{"compound": "TiBr4 adsorbed on Al-terminated γ-TiAl(110) precovered with 6.6 C2H5 per nm²", "system": "cell cross-section 1.37 nm^2", "method": "r2SCAN+rVV10//rev-vdW-DF2", "remark": "the same calculation in rev-vdW-DF2 missed its lab check on clean surfaces; the surface itself rearranges; the energy of spin polarization is rev-vdW-DF2's; the program warned about an electronic state; may include a further rebuilding of the surface; the slab's lower magnetic state isn't used", "surface binding energy of the adsorbate, E_b (negative if bound) [eV]": -0.63}
{"compound": "N₂H₄ adsorbed on Mo(321) with a precoverage of 9.0 CO nm⁻²", "system": "cell cross-section 1.11 nm^2", "method": "rev-vdW-DF2", "remark": "this method missed its lab check on clean surfaces; the layer rearranges into a lower form than its reference; the layer has a lower arrangement that the search missed; the search may have missed a lower arrangement of the layer", "surface binding energy of the adsorbate, E_b (negative if bound) [eV]": -2.36}
{"compound": "BH₃ on acac-precovered Ir(211) (1.6 acac/nm²)", "system": "1.82 nm² cell, acac: acetylacetonate", "method": "RPBE//rev-vdW-DF2", "remark": "the same calculation in rev-vdW-DF2 missed its lab check on clean surfaces; a bond is so stretched that an adsorbate may be little more than its pieces; an adsorbed state may be short-lived; the layer has a lower arrangement that the search missed; the search may have missed a lower arrangement of the layer", "surface binding energy of the adsorbate, E_b (negative if bound) [eV]": -1.47}
{"compound": "H₂ adsorbate on the CoSi(100) slab with mixed Co–Si termination and a pre-existing H adlayer of 17.9 atoms/nm²", "system": "cell cross-section 1.17 nm^2", "method": "r2SCAN+rVV10//rev-vdW-DF2", "remark": "the same calculation in rev-vdW-DF2 missed its lab check on clean surfaces; the slab's lower magnetic state isn't used", "surface binding energy of the adsorbate, E_b (negative if bound) [eV]": -0.06}
{"compound": "AlHI₂ on the Al-terminated (110) surface of D0₂₃ ZrAl₃", "method": "optB88-vdW//rev-vdW-DF2", "remark": "the same calculation in rev-vdW-DF2 missed its lab check", "surface binding energy of the adsorbate, E_b (negative if bound) [eV]": -2.51, "formation energy relative to Al(s), HI(g) and H₂(g) [eV]": -4.15}
{"compound": "H₂ at the mono-H-terminated Si(110) surface, one H per topmost Si", "system": "molecular adsorbate, areal density 0.80 nm⁻²", "method": "RPBE-D3//r2SCAN+rVV10", "remark": "not checked against measurements", "adsorption energy, negative when adsorption is favourable [eV]": -0.05}
{"compound": "CF2 adsorbed on GaN(10-10), with one NH2 on each top Ga and one H on each top N", "system": "coverage 1.01 per nm², intact", "method": "HSE06-D3//r2SCAN+rVV10", "remark": "not checked against measurements; at best metastable, as a reacted form is lower in r2SCAN+rVV10", "adsorption energy, negative when adsorption is favourable [eV]": -1.18}
{"compound": "CH₃CH₂I on acac-precovered Rh(111) (1.9 acac/nm²)", "system": "1.57 nm² cell, acac: acetylacetonate", "method": "optB88-vdW//rev-vdW-DF2", "remark": "the same calculation in rev-vdW-DF2 missed its lab check on clean surfaces", "surface binding energy of the adsorbate, E_b (negative if bound) [eV]": -1.23}